## Bi7Nb3O18 (P1)
r2SCAN results
average Bader volume per Bi atom: 18.8 Å3
average Bader volume per Nb atom: 9.1 Å3
average Bader volume per O atom: 14.0 Å3

## HfRhIrAl (F-43m)
r2SCAN results
average Bader volume per Hf atom: 11.7 Å3
average Bader volume per Rh atom: 19.5 Å3
average Bader volume per Ir atom: 24.4 Å3
average Bader volume per Al atom: 6.5 Å3

## Ca3Pt4Ga7 (C2/m)
r2SCAN results
average Bader volume per Ca atom: 13.0 Å3
average Bader volume per Pt atom: 26.2 Å3
average Bader volume per Ga atom: 16.5 Å3

## ZnCoF6 (P-31c)
r²SCAN+U results
average Bader volume per Zn atom: 8.4 Å3
average Bader volume per Co atom: 6.2 Å3
average Bader volume per F atom: 12.3 Å3

## Sb2S3 (antimony trisulfide) (R-3m)
r²SCAN+rVV10 results
average Bader volume per Sb atom: 20.4 Å3
average Bader volume per S atom: 27.0 Å3

## Mg2PdAgAu4 (P4/mmm)
r2SCAN results
average Bader volume per Mg atom: 5.6 Å3
average Bader volume per Pd atom: 18.4 Å3
average Bader volume per Ag atom: 18.1 Å3
average Bader volume per Au atom: 21.8 Å3

## La6P2NSe3 (C2/m)
r²SCAN+rVV10 results
average Bader volume per La atom: 22.5 Å3
average Bader volume per P atom: 30.7 Å3
average Bader volume per N atom: 19.6 Å3
average Bader volume per Se atom: 32.7 Å3

## Fe5Rh (C2/m)
r2SCAN results
average Bader volume per Fe atom: 11.5 Å3
average Bader volume per Rh atom: 16.2 Å3

## SrAlSbO5 (C2/c)
r2SCAN results
average Bader volume per Sr atom: 16.5 Å3
average Bader volume per Al atom: 3.6 Å3
average Bader volume per Sb atom: 8.7 Å3
average Bader volume per O atom: 15.2 Å3

## C4H2KN5O6 (P21/c)
r²SCAN+rVV10 results
average Bader volume per K atom: 19.8 Å3
average Bader volume per C atom: 8.5 Å3
average Bader volume per O atom: 14.8 Å3
average Bader volume per N atom: 9.9 Å3
average Bader volume per H atom: 3.9 Å3

## TaNb6Mo5 (Cmmm)
r2SCAN results
average Bader volume per Ta atom: 17.8 Å3
average Bader volume per Nb atom: 15.4 Å3
average Bader volume per Mo atom: 18.5 Å3

## TaRh2Pt4 (C2/m)
r2SCAN results
average Bader volume per Ta atom: 11.7 Å3
average Bader volume per Rh atom: 14.4 Å3
average Bader volume per Pt atom: 16.2 Å3